Crystal & Space group & System & Functional & Remark & Surface energy [J/m²] \\
\hline
Fe4Ti2O9 & Cc & (1 0 -1) face & DFT-r2SCAN & - & 1.05 \\
MgSn(BO3)2 & R-3 & (10-14) face & DFT-r2SCAN & - & 1.06 \\
Fe13Co2 & C2/m & (1 1 1) face & DFT-r2SCAN & - & 2.70 \\
Sc6FeAs2 & P-62m & (11-21) surface & DFT-r2SCAN & - & 1.29 \\
Zr2Fe3Si & P63/mmc & (0001) surface & DFT-r2SCAN & - & 2.48 \\
SrPbTi2O6 & Amm2 & (0 1 0) face & r2SCAN+U & - & 1.06 \\
CaPtGe & P2_13 & (5 0 2) face & DFT-r2SCAN & perhaps lowered by a distortion & 1.02 \\
MnSc2Se2S2 & Imma & (1 1 0) face & DFT-r2SCAN & may be polar & 0.71 \\